Computed values

Ge2C3Si3 in P3m1, #156 | DFT (PBE) (remark: doubtful: the cell and its end members may not have kept one structure) | ΔH_mix relative to Ge5Si3 (P3m1) and C5Si3 (P3m1) 79.16 meV/atom